DFT results

[harmonic transition-state theory on RPBE//rev-vdW-DF2] the reaction Mo(PhEt)2* → Mo(cyclo[C(CHCH3)CHCHCHCHCH])(PhEt)* + H* on Mo(110), PhEt: ethylbenzene (remark: the reactant is unbound in this method, so this means little): log10 of the forward rate constant in s⁻¹ at 200 °C = 9.7, log10 of the forward rate constant in s⁻¹ at 300 °C = 10.4, log10 of the forward rate constant in s⁻¹ at 400 °C = 10.9
[harmonic transition-state theory on optB88-vdW//rev-vdW-DF2] reaction cod* → cyclo[CCH2CH2CHCHCH2CH2CH]* + H* on Ir(211), cod: 1,5-cyclooctadiene (remark: the same calculation in rev-vdW-DF2 missed its lab check on barriers): log10 of the forward rate constant in s⁻¹ at 200 °C = 7.8, log10 of the forward rate constant in s⁻¹ at 300 °C = 8.7, log10 of the forward rate constant in s⁻¹ at 400 °C = 9.2, log10 k_b (s⁻¹ per site, unit coverages) at 300 °C = 5.1, common logarithm of the reaction probability per molecule striking the surface from the gas at 300 °C = 0.0